LDA run on Cd2B (space group P-3m1) finished: calculated energy band gap = 0.00 eV